DFT results

silicon magnesium oxynitride glass (Mg/(Si+Mg) = 0.2, N/(N+O) = 0.16) / r²SCAN+rVV10 (remark: a learned potential made the glass; this method failed its lab check; its conductivities tend to be low) / vibrational thermal conductivity at 600 K in the Allen–Feldman model 1.24 W/m·K
hafnium scandium silicon oxynitride glass (Sc/(Hf+Sc+Si) = 0.2, Si/(Hf+Sc+Si) = 0.05, N/(N+O) = 0.5) / r²SCAN+rVV10 (remark: a learned potential made the glass; this method failed its lab check; its conductivities tend to be low) / vibrational thermal conductivity at 600 K in the Allen–Feldman model 0.925 W/m·K
Hf0.54La0.46O1.77 glass / r²SCAN+rVV10 (remark: a learned potential made the glass; this method failed its lab check; its conductivities tend to be low) / vibrational thermal conductivity at 600 K in the Allen–Feldman model 0.854 W/m·K
Si–C–N glass (28 at.% Si, 54 at.% C and 18 at.% N, 2.683 g/cm3) / r²SCAN+rVV10 (remark: a learned potential made the glass; the alloy has partly unmixed; this method failed its lab check; its conductivities tend to be low) / vibrational thermal conductivity at 600 K in the Allen–Feldman model 1.65 W/m·K